1. (11-20)-oriented ZnInAsTe surface (R3m), 8.6 Å thick film: HSEsol+SOC VBM depth below vacuum 5.44 eV
2. ilmenite-type ZnTiO3, substitutional molybdenum impurity at the titanium site, substituted fraction x = 1/8: r²SCAN net spin magnetisation per cell 2 Bohr magnetons
3. (001)-oriented BeTlBr3 surface (C2/m), 21.7 Å thick film: LDA CBM depth below vacuum 3.20 eV
4. HfFeCoGa (F-43m): r2SCAN+rVV10+SOC DOS within ~0.4 eV of EF 0.297 states/eV per atom
5. Zr6CoAs2 (P31m): r²SCAN DOS within ~0.4 eV of EF 0.802 states/eV per atom
6. (10-11)-oriented ScPt3Ga3 surface (R-3), 11.0 Å thick film: HISS workfunction 4.38 eV
7. RhNiZn2 (Fm-3m), (110) surface, 8.2 Å film: LDA DOS within ~0.2 eV of EF 0.538 states/eV per atom
8. K2CdGeSe4, (100)-cut slab, slab thickness of about 8 Å, surface indexed in the ordered cell: PBEsol unit cell dimension a 7.536 angstrom, b 8.438 angstrom, nearest-neighbor distance averaged over all atoms 2.601 angstrom, geometric thickness (center to center of the outermost atoms) 6.369 angstrom
9. NiCuAl2 (Fm-3m): PBEsol second-order elastic constant C44 117.3 GPa, VRH Poisson's ratio 0.312, speed of sound (longitudinal, polycrystalline) 6.377 km s⁻¹, isotropic aggregate VS 3.334 km s⁻¹, elastic Debye temperature θD 482.0 K
10. ordered YGaI2.5Cl1.5 (P1): rVV10 ΔHf -1.61 eV atom⁻¹
11. ZrGe2N4 (R3m), Fe substituting for Ge (3-fold site), 1 in 8: LDA calculated energy gap between occupied and unoccupied states 0.000 eV
12. (110)-oriented cubic double perovskite Ba2HoTaO6 surface, 5.9 Å thick film: r²SCAN VBM depth below vacuum 5.12 eV
13. Zr3PtNi2Zn3 (P31m), neutral zirconium vacancy, 27-site supercell, all Δμ = 0 relative to the elemental phases: r2SCAN+rVV10 formation energy 2.55 eV
14. (100)-oriented Ti5Si surface (Cmmm), 9.8 Å thick film: PBEsol calculated energy band gap 0.00 eV
15. (100)-oriented AmOCl surface (P4/nmm), 7.9 Å thick film: HSE06 max. atomic spin moment ms 5.368 Bohr magnetons
16. TiMoNi4Si9 (Cm), substitutional copper impurity at the nickel site (site 4 of 4), substituted fraction x = 1/12: HSE06 substitution energy 2.23 eV
17. PtCu3 (Pm-3m): SCAN+rVV10 DOS within ~0.4 eV of EF 0.488 states/eV per atom
18. Sr2TiTaO6 (Fm-3m), neutral interstitial nitrogen atom, 30-site supercell, all Δμ = 0 relative to the elemental phases: SevenNet-0 (machine-learned potential) formation energy 5.98 eV
19. ZrMoSe4 (Cm), isolated sheet, 1L nanosheet: r²SCAN CBM depth below vacuum 5.63 eV
20. Zr8CN7 (P4/mmm), neutral zirconium vacancy (site 2 of 4), supercell of 32 atoms: r²SCAN average outward breathing displacement of the defect's nearest neighbours 0.087 angstrom, largest displacement magnitude among host-lattice atoms 0.138 angstrom
21. (110)-oriented BaCuAs surface (I41md), 6.2 Å thick film: rev-vdW-DF2 CBM depth below vacuum 2.83 eV
22. InGa2N2As (P3m1), neutral nitrogen vacancy (next to 4 Ga), 48-site supercell, all Δμ = 0 relative to the elemental phases: LDA (remark: doubtful: it includes the strain energy of another functional's geometry) formation energy 1.37 eV
23. ordered In0.2Al0.8Sb (I-4): r²SCAN hole effective mass mh* harmonically averaged over directions 0.183 m_e
24. Ba3In2Bi2Sb2 (Cm): TM DOS within ~0.4 eV of EF 0.236 states/eV per atom
25. Ru3Ga2Al, (010)-cut slab, thickness ≈ 13 Å, indexed as {110} in the underlying cubic cell, Ge substituted for the outermost Ga: HISS DOS within ~0.2 eV of EF 0.390 states/eV per atom
26. Ni2AuZn (I4/mmm): EV93 DOS within ~0.4 eV of EF 1.093 states/eV per atom
27. ZrAg5 (P4/mmm), substitutional cadmium impurity at the silver site (site 3 of 3), substituted fraction x = 1/20: r²SCAN substitution energy -0.19 eV
28. MnAlB (C2/m): PBEsol DOS within ~0.2 eV of EF 0.228 states/eV per atom, arithmetic mean of the Voigt and Reuss shear moduli 134.2 GPa, E_VRH 328.0 GPa, VRH Poisson's ratio 0.222, speed of sound (longitudinal, polycrystalline) 8.648 km s⁻¹, isotropic aggregate VS 5.170 km s⁻¹
29. Nb16FeCo15Si16 (I-43m): GAM (remark: doubtful) max. atomic spin moment ms 0.169 Bohr magnetons
30. MnFe7 (Cmmm): PBEsol unit cell dimension a 2.778 angstrom, b 3.930 angstrom, c 15.82 angstrom, ρ 8.571 g/cm^3, nearest-neighbor distance averaged over all atoms 2.407 angstrom, shortest nearest-neighbor distance 2.407 angstrom
31. (10-10)-oriented CoNi2Ga6 surface (P-3m1), 6.9 Å thick film: PBEsol workfunction 4.47 eV
32. Sn2GeSi (P21/m), (010) surface, 8.6 Å film, hydrogen-capped: vdW-DF2 CBM depth below vacuum 4.07 eV